Relaxed structures from a DFT study of the reaction ZnEt2 → ZnEt* + Et* (dissociative adsorption) on bare Co(0001)

They can include metastable forms and reference structures, such as a clean host or a free molecule. Learned potentials proposed many of the starting structures, and made any amorphous part.

A slab (C4Co64H10Zn, net moment 114.5 μB), relaxed in r2SCAN+rVV10 with the first 32 atoms held:
79
Lattice="9.8533 0 0 -4.9267 8.5332 0 0 0 25" pbc="T T F"
Co 0 1.422 6
Co 2.463 1.422 6
Co 4.927 1.422 6
Co 7.39 1.422 6
Co -1.232 3.555 6
Co 1.232 3.555 6
Co 3.695 3.555 6
Co 6.158 3.555 6
Co -2.463 5.689 6
Co 0 5.689 6
Co 2.463 5.689 6
Co 4.927 5.689 6
Co -3.695 7.822 6
Co -1.232 7.822 6
Co 1.232 7.822 6
Co 3.695 7.822 6
Co 1.232 0.711 8.001
Co 3.695 0.711 8.001
Co 6.158 0.711 8.001
Co 8.622 0.711 8.001
Co 0 2.844 8.001
Co 2.463 2.844 8.001
Co 4.927 2.844 8.001
Co 7.39 2.844 8.001
Co -1.232 4.978 8.001
Co 1.232 4.978 8.001
Co 3.695 4.978 8.001
Co 6.158 4.978 8.001
Co -2.463 7.111 8.001
Co 0 7.111 8.001
Co 2.463 7.111 8.001
Co 4.927 7.111 8.001
Co 4.922 1.426 10.047
Co 7.397 1.429 10.045
Co -0.001 1.424 10.057
Co 2.459 1.427 10.054
Co -1.232 3.571 10.072
Co 1.235 3.56 10.061
Co 3.693 3.556 10.062
Co 6.152 3.563 10.07
Co -2.468 5.688 10.093
Co -0.012 5.688 10.08
Co 2.46 5.696 10.061
Co 4.93 5.684 10.062
Co -3.686 7.816 10.075
Co -1.248 7.81 10.083
Co 1.226 7.819 10.055
Co 3.691 7.823 10.06
Co 1.238 0.713 11.97
Co 3.693 0.711 11.977
Co 6.171 0.722 11.966
Co 8.628 0.717 11.986
Co 2.466 2.839 11.987
Co 4.926 2.827 11.992
Co 7.393 2.815 11.961
Co 0 2.853 11.979
Co 1.228 4.983 11.984
Co 3.685 4.974 11.973
Co 6.135 4.971 12.039
Co 0.027 7.142 12.005
Co 2.451 7.118 12.005
Co 4.897 7.13 11.963
Co -1.216 4.994 12.059
Co -2.47 7.104 12.097
C -2.59 5.627 13.735
H 6.481 4.844 13.926
H -1.65 5.1 14.024
Zn 5.073 0.199 14.056
H -2.253 7.643 14.582
H -3.903 7.048 14.731
C -2.854 6.745 14.756
H 3.989 2.469 15.782
H -2.617 6.397 15.767
H 2.769 1.211 15.862
C 4.819 0.458 15.979
C 3.746 1.511 16.251
H 5.787 0.765 16.387
H -0.361 8.032 16.439
H 3.624 1.697 17.323

A slab (C4Co64H10Zn, net moment 114.6 μB), relaxed in r2SCAN+rVV10 with the first 32 atoms held:
79
Lattice="9.8533 0 0 -4.9267 8.5332 0 0 0 25" pbc="T T F"
Co 0 1.422 6
Co 2.463 1.422 6
Co 4.927 1.422 6
Co 7.39 1.422 6
Co -1.232 3.555 6
Co 1.232 3.555 6
Co 3.695 3.555 6
Co 6.158 3.555 6
Co -2.463 5.689 6
Co 0 5.689 6
Co 2.463 5.689 6
Co 4.927 5.689 6
Co -3.695 7.822 6
Co -1.232 7.822 6
Co 1.232 7.822 6
Co 3.695 7.822 6
Co 1.232 0.711 8.001
Co 3.695 0.711 8.001
Co 6.158 0.711 8.001
Co 8.622 0.711 8.001
Co 0 2.844 8.001
Co 2.463 2.844 8.001
Co 4.927 2.844 8.001
Co 7.39 2.844 8.001
Co -1.232 4.978 8.001
Co 1.232 4.978 8.001
Co 3.695 4.978 8.001
Co 6.158 4.978 8.001
Co -2.463 7.111 8.001
Co 0 7.111 8.001
Co 2.463 7.111 8.001
Co 4.927 7.111 8.001
Co 3.693 3.563 10.047
Co 4.922 5.695 10.049
Co -0.001 1.425 10.05
Co 2.48 1.411 10.09
Co 4.904 1.414 10.099
Co 7.386 1.426 10.052
Co -1.235 3.559 10.057
Co 1.229 3.558 10.053
Co 6.155 3.555 10.054
Co -2.465 5.703 10.062
Co -0.002 5.7 10.064
Co 2.459 5.695 10.058
Co -3.69 7.819 10.068
Co -1.235 7.828 10.104
Co 1.225 7.819 10.074
Co 3.69 7.829 10.059
Co 1.193 0.722 11.966
Co 6.194 0.731 11.971
Co 8.622 0.703 11.983
Co 0.003 2.85 11.98
Co 2.463 2.864 11.962
Co 4.929 2.869 11.978
Co 7.38 2.856 11.987
Co -1.238 4.954 11.958
Co 1.237 4.986 11.976
Co 3.69 4.983 11.986
Co 6.158 4.984 11.973
Co 0.016 7.112 12.042
Co 2.474 7.107 11.996
Co 4.92 7.113 11.991
Co -2.485 7.109 12.054
Co 3.691 0.721 12.172
C -1.215 7.73 13.723
H 3.719 1.448 13.938
H -2.074 7.091 14.023
H -0.324 7.121 14.001
Zn 4.901 5.677 14.055
C 3.693 0.49 14.538
H 2.777 0.576 15.124
H 4.566 0.571 15.187
H 6.842 3.965 15.677
H 5.265 3.207 15.795
C 5.202 5.382 15.964
C 5.875 4.028 16.184
H 5.818 6.199 16.354
H 4.237 5.436 16.476
H 6.05 3.826 17.247

A slab (C4Co64H10Zn, net moment 114.6 μB), relaxed in r2SCAN+rVV10 with the first 32 atoms held:
79
Lattice="9.8533 0 0 -4.9267 8.5332 0 0 0 25" pbc="T T F"
Co 0 1.422 6
Co 2.463 1.422 6
Co 4.927 1.422 6
Co 7.39 1.422 6
Co -1.232 3.555 6
Co 1.232 3.555 6
Co 3.695 3.555 6
Co 6.158 3.555 6
Co -2.463 5.689 6
Co 0 5.689 6
Co 2.463 5.689 6
Co 4.927 5.689 6
Co -3.695 7.822 6
Co -1.232 7.822 6
Co 1.232 7.822 6
Co 3.695 7.822 6
Co 1.232 0.711 8.001
Co 3.695 0.711 8.001
Co 6.158 0.711 8.001
Co 8.622 0.711 8.001
Co 0 2.844 8.001
Co 2.463 2.844 8.001
Co 4.927 2.844 8.001
Co 7.39 2.844 8.001
Co -1.232 4.978 8.001
Co 1.232 4.978 8.001
Co 3.695 4.978 8.001
Co 6.158 4.978 8.001
Co -2.463 7.111 8.001
Co 0 7.111 8.001
Co 2.463 7.111 8.001
Co 4.927 7.111 8.001
Co -0.004 1.424 10.05
Co 2.461 1.422 10.05
Co 7.386 1.426 10.048
Co 1.231 3.555 10.048
Co 6.157 3.559 10.049
Co 4.929 1.42 10.051
Co -1.229 3.58 10.095
Co 3.694 3.555 10.062
Co -2.451 5.687 10.102
Co -0.013 5.686 10.098
Co 2.464 5.694 10.053
Co 4.926 5.691 10.054
Co -3.686 7.81 10.067
Co -1.233 7.821 10.083
Co 1.224 7.811 10.07
Co 3.693 7.821 10.058
Co 1.235 0.706 11.984
Co 3.69 0.748 11.961
Co 6.163 0.706 11.976
Co 8.615 0.706 11.987
Co 0.007 2.813 11.977
Co 2.46 2.836 11.981
Co 4.93 2.841 11.981
Co 7.386 2.825 11.968
Co 1.277 4.952 11.958
Co 3.7 4.979 11.984
Co 6.117 4.96 11.97
Co 0.009 7.112 12.04
Co 2.477 7.116 11.996
Co 4.926 7.11 12
Co -2.474 7.112 12.054
Co -1.229 4.982 12.175
C -1.198 6.452 13.706
H -1.198 4.202 13.906
H -2.071 7.076 14.005
H -0.312 7.075 13.98
Zn 9.79 0.075 14.058
C -1.19 5.159 14.517
H -2.08 5.069 15.141
H -0.287 5.068 15.122
C 0.183 0.081 16
H 2.362 0.246 15.956
H -3.154 7.13 16.147
H -0.02 1.102 16.337
H 4.343 7.972 16.443
C -3.344 8.171 16.423
H -3.202 8.244 17.507

A slab (C4Co64H10Zn, net moment 114.5 μB), relaxed in r2SCAN+rVV10 with the first 32 atoms held:
79
Lattice="9.8533 0 0 -4.9267 8.5332 0 0 0 25" pbc="T T F"
Co 0 1.422 6
Co 2.463 1.422 6
Co 4.927 1.422 6
Co 7.39 1.422 6
Co -1.232 3.555 6
Co 1.232 3.555 6
Co 3.695 3.555 6
Co 6.158 3.555 6
Co -2.463 5.689 6
Co 0 5.689 6
Co 2.463 5.689 6
Co 4.927 5.689 6
Co -3.695 7.822 6
Co -1.232 7.822 6
Co 1.232 7.822 6
Co 3.695 7.822 6
Co 1.232 0.711 8.001
Co 3.695 0.711 8.001
Co 6.158 0.711 8.001
Co 8.622 0.711 8.001
Co 0 2.844 8.001
Co 2.463 2.844 8.001
Co 4.927 2.844 8.001
Co 7.39 2.844 8.001
Co -1.232 4.978 8.001
Co 1.232 4.978 8.001
Co 3.695 4.978 8.001
Co 6.158 4.978 8.001
Co -2.463 7.111 8.001
Co 0 7.111 8.001
Co 2.463 7.111 8.001
Co 4.927 7.111 8.001
Co 0.008 1.42 10.073
Co 2.461 1.419 10.09
Co 4.914 1.419 10.074
Co 7.388 1.423 10.051
Co -1.233 3.562 10.055
Co 1.223 3.556 10.053
Co 3.699 3.556 10.052
Co 6.155 3.561 10.053
Co -2.465 5.709 10.08
Co -0.004 5.694 10.053
Co 2.461 5.689 10.063
Co 4.925 5.695 10.051
Co -3.691 7.824 10.09
Co -1.239 7.825 10.091
Co 1.23 7.827 10.056
Co 3.693 7.828 10.056
Co 1.219 0.707 12.049
Co 6.163 0.715 11.981
Co 8.616 0.715 11.98
Co -0.015 2.85 11.991
Co 7.389 2.836 11.978
Co 2.463 2.892 11.955
Co 4.94 2.85 11.991
Co -1.243 4.982 11.996
Co 1.218 4.979 11.983
Co 3.705 4.979 11.981
Co 6.166 4.984 11.99
Co 0.026 7.084 11.973
Co 2.462 7.111 11.983
Co 4.9 7.084 11.974
Co 3.706 0.709 12.051
Co -2.463 7.149 12.116
C 2.469 0.051 13.715
H 1.587 0.723 13.917
H 3.342 0.74 13.911
Zn 7.378 4.14 14.063
H -3.312 6.903 14.821
H -1.545 6.935 14.819
C -2.44 7.559 14.859
H -2.449 8.07 15.828
C 7.232 4.088 16.015
H 5.135 3.494 16.114
H 5.378 5.232 16.2
H 7.634 3.12 16.33
H -1.96 4.858 16.425
C 5.798 4.27 16.505
H 5.737 4.227 17.598

A slab (C4Co64H10Zn, net moment 114.5 μB), relaxed in r2SCAN+rVV10 with the first 32 atoms held:
79
Lattice="9.8533 0 0 -4.9267 8.5332 0 0 0 25" pbc="T T F"
Co 0 1.422 6
Co 2.463 1.422 6
Co 4.927 1.422 6
Co 7.39 1.422 6
Co -1.232 3.555 6
Co 1.232 3.555 6
Co 3.695 3.555 6
Co 6.158 3.555 6
Co -2.463 5.689 6
Co 0 5.689 6
Co 2.463 5.689 6
Co 4.927 5.689 6
Co -3.695 7.822 6
Co -1.232 7.822 6
Co 1.232 7.822 6
Co 3.695 7.822 6
Co 1.232 0.711 8.001
Co 3.695 0.711 8.001
Co 6.158 0.711 8.001
Co 8.622 0.711 8.001
Co 0 2.844 8.001
Co 2.463 2.844 8.001
Co 4.927 2.844 8.001
Co 7.39 2.844 8.001
Co -1.232 4.978 8.001
Co 1.232 4.978 8.001
Co 3.695 4.978 8.001
Co 6.158 4.978 8.001
Co -2.463 7.111 8.001
Co 0 7.111 8.001
Co 2.463 7.111 8.001
Co 4.927 7.111 8.001
Co 0.009 1.419 10.072
Co 2.462 1.419 10.091
Co 4.914 1.418 10.075
Co 7.387 1.422 10.052
Co -1.233 3.561 10.052
Co 1.224 3.556 10.052
Co 3.7 3.556 10.053
Co 6.155 3.562 10.052
Co -2.466 5.71 10.079
Co -0.003 5.695 10.051
Co 2.461 5.688 10.063
Co 4.924 5.695 10.051
Co -3.691 7.824 10.092
Co -1.239 7.825 10.092
Co 1.23 7.828 10.057
Co 3.693 7.828 10.056
Co 6.163 0.715 11.986
Co 8.616 0.714 11.981
Co -0.015 2.849 11.987
Co 4.939 2.85 11.99
Co 7.388 2.837 11.973
Co 2.463 2.891 11.956
Co -1.241 4.984 11.99
Co 1.218 4.979 11.983
Co 3.706 4.979 11.983
Co 6.166 4.984 11.99
Co 0.027 7.085 11.974
Co 2.462 7.11 11.984
Co 4.899 7.084 11.975
Co 1.22 0.705 12.052
Co 3.705 0.706 12.054
Co -2.464 7.146 12.119
C 2.465 0.043 13.72
H 1.586 0.723 13.917
H 3.341 0.73 13.914
Zn 7.378 4.187 14.05
H -3.335 6.916 14.845
H -1.566 6.927 14.841
C -2.455 7.561 14.874
H 7.17 1.688 15.763
H -0.994 2.164 15.802
H -2.457 8.082 15.837
C 7.474 3.841 15.972
C 7.874 2.388 16.221
H 6.495 4.066 16.408
H -1.658 4.535 16.415
H 7.916 2.154 17.291

A slab (C4Co64H10Zn, net moment 114.5 μB), relaxed in r2SCAN+rVV10 with the first 32 atoms held:
79
Lattice="9.8533 0 0 -4.9267 8.5332 0 0 0 25" pbc="T T F"
Co 0 1.422 6
Co 2.463 1.422 6
Co 4.927 1.422 6
Co 7.39 1.422 6
Co -1.232 3.555 6
Co 1.232 3.555 6
Co 3.695 3.555 6
Co 6.158 3.555 6
Co -2.463 5.689 6
Co 0 5.689 6
Co 2.463 5.689 6
Co 4.927 5.689 6
Co -3.695 7.822 6
Co -1.232 7.822 6
Co 1.232 7.822 6
Co 3.695 7.822 6
Co 1.232 0.711 8.001
Co 3.695 0.711 8.001
Co 6.158 0.711 8.001
Co 8.622 0.711 8.001
Co 0 2.844 8.001
Co 2.463 2.844 8.001
Co 4.927 2.844 8.001
Co 7.39 2.844 8.001
Co -1.232 4.978 8.001
Co 1.232 4.978 8.001
Co 3.695 4.978 8.001
Co 6.158 4.978 8.001
Co -2.463 7.111 8.001
Co 0 7.111 8.001
Co 2.463 7.111 8.001
Co 4.927 7.111 8.001
Co 4.922 1.426 10.046
Co 7.396 1.429 10.044
Co -0.001 1.424 10.057
Co 2.457 1.427 10.052
Co -1.233 3.571 10.071
Co 1.234 3.56 10.061
Co 3.693 3.555 10.063
Co 6.151 3.563 10.071
Co -2.468 5.688 10.093
Co -0.012 5.69 10.081
Co 2.461 5.695 10.061
Co 4.931 5.684 10.064
Co -3.686 7.815 10.076
Co -1.248 7.809 10.084
Co 1.225 7.818 10.054
Co 3.691 7.823 10.059
Co 1.237 0.713 11.971
Co 3.691 0.713 11.973
Co 6.17 0.721 11.964
Co 8.625 0.717 11.987
Co 2.465 2.838 11.986
Co 4.925 2.825 11.996
Co 7.392 2.815 11.96
Co 0 2.853 11.978
Co 1.229 4.983 11.983
Co 3.685 4.973 11.974
Co 6.135 4.971 12.04
Co 0.027 7.145 12.008
Co 2.452 7.116 12.002
Co 4.897 7.13 11.963
Co -1.217 4.993 12.057
Co -2.471 7.104 12.099
C -2.581 5.622 13.734
H 6.493 4.84 13.935
H -1.637 5.098 14.018
Zn 5.052 0.269 14.057
H -2.245 7.65 14.555
C -2.836 6.748 14.748
H -3.887 7.043 14.736
H -2.578 6.416 15.759
H 3.747 2.377 15.855
C 4.834 0.486 15.991
H 2.704 0.976 16.01
C 3.658 1.398 16.334
H 5.777 0.906 16.357
H -0.203 8.032 16.448
H 3.583 1.572 17.413

A slab (C4Co64H10Zn, net moment 114.6 μB), relaxed in r2SCAN+rVV10 with the first 32 atoms held:
79
Lattice="9.8533 0 0 -4.9267 8.5332 0 0 0 25" pbc="T T F"
Co 0 1.422 6
Co 2.463 1.422 6
Co 4.927 1.422 6
Co 7.39 1.422 6
Co -1.232 3.556 6
Co 1.232 3.556 6
Co 3.695 3.556 6
Co 6.158 3.556 6
Co -2.463 5.689 6
Co 0 5.689 6
Co 2.463 5.689 6
Co 4.927 5.689 6
Co -3.695 7.822 6
Co -1.232 7.822 6
Co 1.232 7.822 6
Co 3.695 7.822 6
Co 1.232 0.711 8.001
Co 3.695 0.711 8.001
Co 6.158 0.711 8.001
Co 8.622 0.711 8.001
Co 0 2.844 8.001
Co 2.463 2.844 8.001
Co 4.927 2.844 8.001
Co 7.39 2.844 8.001
Co -1.232 4.978 8.001
Co 1.232 4.978 8.001
Co 3.695 4.978 8.001
Co 6.158 4.978 8.001
Co -2.463 7.111 8.001
Co 0 7.111 8.001
Co 2.463 7.111 8.001
Co 4.927 7.111 8.001
Co 4.926 1.422 10.049
Co -0.001 1.422 10.052
Co 2.463 1.425 10.057
Co 7.392 1.426 10.052
Co -1.238 3.577 10.097
Co 1.239 3.551 10.053
Co 3.692 3.555 10.056
Co 6.159 3.567 10.067
Co -2.459 5.688 10.096
Co -0.022 5.683 10.097
Co 2.462 5.69 10.052
Co 4.932 5.684 10.063
Co -3.687 7.819 10.064
Co -1.241 7.817 10.07
Co 1.229 7.819 10.052
Co 3.693 7.823 10.055
Co 1.244 0.712 11.973
Co 3.695 0.712 11.986
Co 6.158 0.713 11.991
Co 8.62 0.715 11.983
Co 0.011 2.832 11.964
Co 2.477 2.838 11.995
Co 4.928 2.847 11.985
Co 7.376 2.798 11.98
Co 1.247 4.974 11.965
Co 3.7 4.968 11.974
Co 6.147 4.962 12.039
Co -2.452 7.127 12.043
Co 0.033 7.142 11.979
Co 2.46 7.11 11.983
Co 4.902 7.125 11.953
Co -1.224 4.971 12.168
C -2.548 5.725 13.711
H -0.586 4.607 13.895
H 6.318 5.295 13.998
H -2.622 6.796 14.009
Zn 4.942 1.461 14.057
C -1.439 5.04 14.507
H -1.818 4.183 15.065
H -0.934 5.738 15.176
C 4.882 1.275 16.004
H 0.345 7.663 16.046
H -1.369 8.075 16.028
H 5.856 1.572 16.404
H 4.144 1.987 16.384
C -0.393 8.38 16.418
H -0.433 8.266 17.507
